First-principles data

Crystal & Space group & Theory & Result \\
\hline
monoclinic Li$_2$CeSc$_2$Se$_6$ (lithium cerium scandium selenide) & C2/m & r2SCAN & mean Bader charge (Li) 0.91 e; mean Bader charge (Ce) 1.84 e; mean Bader charge (Sc) 1.81 e; mean Bader charge (Se) -1.21 e \\
PtGeTe & Pca21 & r2SCAN & mean Bader charge (Pt) -0.66 e; mean Bader charge (Ge) 0.62 e; mean Bader charge (Te) 0.05 e \\